PBE+D3(BJ) run on SnGeSi2O8 (space group C2), -1.6% uniaxial strain along [100] finished: hole effective mass (harmonic mean over directions) = 2.808 mₑ